the reaction [Bi(H2O)8]³⁺ + SO4²⁻ ⇌ [Bi(SO4)(H2O)6]⁺ + 2 H2O in aqueous solution (ligand, in any protonation state: sulfate) was studied in ωB97M-V/C-PCM//B3LYP-D4 with no outer waters (remark: the same calculation in ωB97M-V/SMD missed its lab check), where its log stability constant (log₁₀ K) at 25 °C equals 22.0.
Within HISS, H(i)–O(i) in beta-Si3N4 (total magnetization (μB): 1 for q = -2, 0 for q = -3, metastable minimum for q = -3) (remark: one charge is never the lowest (negative U); the pair isn't bound at some charges; such values missed their lab check) is found to have a Franck–Condon energy EFC in final charge state -2, from the ground-state geometry of initial charge state -3 of 2.15 eV, a Huang-Rhys parameter for charge state -2, from the relaxed geometry of charge state -3 of 42, an effective phonon energy ħΩ in charge state -2, along the -2/-3 configuration coordinate of 48 meV, a Franck–Condon energy EFC in final charge state -3, from the ground-state geometry of initial charge state -2 of 1.60 eV, a Huang-Rhys parameter for charge state -3, from the relaxed geometry of charge state -2 of 28 and an effective phonon energy ħΩ in charge state -3, along the -2/-3 configuration coordinate of 52 meV.
Within r²SCAN, a Zn atom (bonded to 4 O at 1.93 to 2.07 Å) in amorphous InGaZnO4 of low density (4.75 g/cm³) (defect-free, quenched sample 3) (remark: such values missed their lab check; a learned potential made the glass) is found to have a zinc-67 quadrupolar coupling C_Q of 18.2 MHz and a ηQ of 0.57.
Within PBEsol, wz-GaN with a cation-site Gd concentration of 8.33% (Ga44Gd4N48 SQS (one configuration), (0001) film strained biaxially by -3%, homogeneous +P to -P or reverse switching through the layered hexagonal structure) (remark: not checked against measurements) is found to have an energy barrier to polarisation reversal, ΔEb of 565.2 meV per formula unit and an energy of the switched state referenced to the as-built state, dopants staying on the same sites of 0.2 meV per formula unit.
the surface reaction CH3CH2C(ads) → CH3CHC(ads) + H(ads) on C49-TiSi2(021) with Si termination (lattice parameters a < c < b) was studied in optB88-vdW//rev-vdW-DF2 (remark: the same calculation in rev-vdW-DF2 missed its lab check), where its Ea from the adsorbed reactant equals 1.09 eV.
B1 N1 [No. 216] (stretched along [111], otherwise unconstrained) was studied in r²SCAN, where its minimum B–N distance at maximum stress among atoms that are neighbors in the unstrained crystal equals 1.55 Å and its d_max(B–N) at peak stress over pairs that are neighbors at zero strain equals 1.78 Å.
the reaction SiH3OC(CH3)(CHC(CH3)(O))* → acac* + SiH3* on Sc/Si-terminated ScSi(010) (axes c < a < b) (acac: acetylacetonate) was studied in rev-vdW-DF2 (remark: not checked against measurements; the program warned about an electronic state; a lower, chelated state may have been missed), where its reaction energy relative to isolated adsorbed species, without coadsorbate interactions equals -0.47 eV.
Ba(Ga) in As1 Ga1 (chemical potentials referenced to the elemental phases) was studied in rev-vdW-DF2 with HSE06 band edges (remark: not converged with the cell's size; not checked against measurements), where its defect formation energy E^f for a mid-gap Fermi level equals 1.37 eV and its lowest-formation-energy charge state at midgap equals -1 e.
Within PBEsol (partly with r2SCAN force constants) + T-matrix and Boltzmann transport, Pt on Mg's site in MgO [Fm-3m] (neutral, 2 unpaired electrons) (remark: the same calculation in r2SCAN missed its lab check; leaves out scattering by the defect's spin or reorientation) is found to have a defect concentration for a 10% reduction in lattice thermal conductivity at 300 K of 1.7e+19 cm⁻³ and a defect concentration for a 50% reduction in lattice thermal conductivity at 300 K of 2.9e+20 cm⁻³.
V(O)–V(Zn) in O1 Zn1 (charge +2, spin 1, about Cs symmetry, nucleus: O with 3 Zn at 2.00 to 2.01 Å, with the most spin, mean of 2 alike) was studied in r2SCAN on HSE06 geometries (remark: in a test radical the isotropic part was over 25% off the all-electron value), where its a_iso(¹⁷O) equals -34.6 MHz and its ¹⁷O anisotropic hfi parameter (A∥ − a)/2 equals -41.4 MHz.
the Ir/TiN/Ir trilayer of fcc Ir(111) and Ti-terminated rock-salt TiN(111), 7 atomic planes thick (stacking sequence from the bottom, 16:13:16 surface-cell match, coherency strain at most 0.5%, relative azimuthal rotation of close-packed rows between neighbours 14° then 14°, twin relationship between the leads) was studied in r²SCAN (remark: an idealized interface), where its spacing between the last plane of the lower Ir and the terminal TiN plane equals 2.21 Å, its min. Ir-N interatomic distance, Ir/TiN (bottom interface) equals 3.36 Å and its min. Ir-Ti interatomic distance, Ir/TiN (bottom interface) equals 2.41 Å.
Within r²SCAN, an O atom (bonded to 4 Zn; 3.54 Å from the defect) at interstitial H (charge +1; as a hydroxyl; nearest metals Zn at 2.4 Å, Zn at 2.4 Å, Zn at 2.4 Å, Zn at 2.5 Å and Zn at 2.5 Å) in a-In-Zn-O (cation ratio In:Zn = 1:5) (remark: such values missed their lab check; a learned potential made the glass) is found to have an oxygen-17 quadrupolar coupling C_Q of -1.42 MHz and a ηQ of 0.23.
Within rev-vdW-DF2//r2SCAN+rVV10, 3-hexyne adsorbed on bare Cu2O(111) (adsorbed as the whole molecule, 0.81 per square nanometre) (remark: the surface is metastable, as it has a lower form; a bond of the surface opens) is found to have an E_slab+ads − E_slab − E_ads,free of -1.72 eV.
Within HSE06, monoclinic (P21/c) ZrO2 with Gd on 12.5% and Ge on 6.25% of cation sites and compensating vacancies on 3.12% of O sites (zero stress, one Zr26Gd4Ge2O62 special quasirandom structure (SQS)) (remark: not checked against measurements; 4f levels left out) is found to have a calculated energy band gap (counting any defect levels) of 5.08 eV.
Pt3 Ta1 [No. 11] (relaxed using the r2SCAN functional, a the shortest axis and c the longest) was studied in LAK + Boltzmann transport with a constant relaxation time (remark: the same calculation in r2SCAN missed its lab check on Hall coefficients for a constant mean free path; a component's sign depends on the scattering that is assumed; so anisotropic that a polycrystal's value can lie far from the mean), where its ordinary Hall effect (OHE) coefficient averaged over orientations at 295 K (weak field, negative for electrons) equals -0.500 ×10⁻¹⁰ m³/C.
Within scalar-relativistic Hartree-Fock, a pair of neutral Cl and Kr atoms in vacuum (collision: head-on, energy: CM frame, electronic state: lowest found) (remark: not checked against measurements) is found to have a minimum interatomic separation R_min in a collision at 1000 eV of 0.531 Å and a minimum interatomic separation R_min in a collision at 3000 eV of 0.3549 Å.
the gas-phase reaction WCl3(NH2)3 → WCl3(NH2)2 + NH2 was studied in r2SCAN-D4//PBE0-D3(BJ) (remark: not checked against measurements), where its enthalpy of bond dissociation at 298 K equals 217.8 kJ mol⁻¹.
An ordered monolayer of the thiol C11H24OS (R-SH → RS* + ½ H2, R = 11-hydroxyundecyl) on clean copper (100) surface (molecular coverage 3.94 nm⁻², 1 per periodic cell) was studied in rev-vdW-DF2 (remark: this kind of calculation missed its lab check; without the metal adatoms that real thiolates bind), where its monolayer height, measured from the uncoated surface's highest atom to the molecules' highest atom with H omitted equals 11.8 Å.
Within PBEsol on rescaled r2SCAN geometries, a freestanding 1.78-nm-thick (111)-oriented thin film of Ir [No. 225] (8-layer slab at 300 K, current in the [10-1] direction) (remark: not checked against measurements) is found to have a ballistic conductance per unit width of 39.7 G₀/nm, a Sharvin conductance per unit area of 1.74 ×10¹⁵ S/m², a (G_bal/A)/(G_bal/A)_bulk of 0.850 and a fraction of bulk conductivity at the same constant scattering time of 0.713.
polar orthorhombic (Pca21) ZrO2 with Nd on 12.5% of the cation sites and compensating vacancies on 3.12% of the O sites (stress-free, one quasi-random Zr28Nd4O62 cell) was studied in r²SCAN (remark: not checked against measurements; the polar phase is strongly distorted; 4f levels left out), where its calculated energy band gap (counting any defect levels) equals 4.14 eV.
the gas-phase reaction Ru(acac)3 → Ru(acac)2(CH3) + CH3C(O)CHCO (acac: acetylacetonate) was studied in RPBE//PBE0-D3(BJ) (remark: not checked against measurements), where its ΔH_rxn at 298 K equals 158.8 kJ mol⁻¹.
An O atom (bonded to 2 In and 1 Ga; 3.96 Å from the defect) at interstitial H (charge -1; as H on metal; nearest metals Ga at 1.7 Å, In at 2.1 Å, In at 2.4 Å, Zn at 2.8 Å and In at 3.0 Å) in amorphous phase of In-Ga-Zn-O with 1:2:1 cation stoichiometry was studied in r²SCAN (remark: such values missed their lab check; a learned potential made the glass; usually not the lowest form at this charge; includes a lasting rearrangement of the glass), where its oxygen-17 quadrupolar coupling C_Q equals 5.60 MHz and its ηQ equals 0.26.
Within harmonic transition-state theory on optB88-vdW//rev-vdW-DF2, the reaction AlH(N(CH3)2)2* → AlH(N(CH3)2)* + N(CH3)2* on Al/Sc-terminated Al3Sc(111) (remark: the same calculation in rev-vdW-DF2 missed its lab check on barriers) is found to have a log10(kf/s⁻¹) at 200 °C of 5.5, a log10(kf/s⁻¹) at 300 °C of 6.9, a log10(kf/s⁻¹) at 400 °C of 7.8, a common logarithm of the rate constant of the back reaction in s⁻¹ per site, at 300 °C and unit coverages of 8.5 and a log10 of the reaction probability per gas-surface collision at 300 °C of 0.0.
Within r²SCAN, a Ga atom (bonded to 4 O; 3.60 Å from the defect) at interstitial H (charge +1; as a hydroxyl; nearest metals Ga at 2.3 Å, Zn at 2.4 Å, Ga at 2.7 Å, Zn at 2.9 Å and Ga at 3.6 Å) in amorphous In-Ga-Zn oxide (In:Ga:Zn = 1:1:2) (remark: such values missed their lab check; a learned potential made the glass) is found to have a C_Q (e²qQ/h) of ⁷¹Ga of -16.1 MHz and a ηQ of 0.84.